Crystal; System; Theory; Remark; Bader charge of the Hf atom [e]; Total Bader charge of the ligands [e]; Outward displacement of the Hf atom [angstrom]; Shortest Hf–surface bond length [angstrom]; CN of Hf to the surface (remaining bonds, excluding ligands)
clean (-111) facet of m-HfO2; top Hf atom (originally bonded to 6 O) carrying 3 hfac (the surface has 3 H on its O atoms), cell area 1.31 nm²; r²SCAN+rVV10; "a state may be metastable; crowded by its periodic images"; 2.79; -2.44; 1.46; 1.98; 3
chlorinated m-HfO2(-111) with 9.2 Cl/nm²; top Hf atom (originally bonded to 4 O and 3 Cl) carrying 4 I (the surface has 4 Cl fewer), cell area 1.31 nm²; r²SCAN+rVV10; includes the strain of a crowded layer; 2.19; -2.17; 4.00; 2.55; 1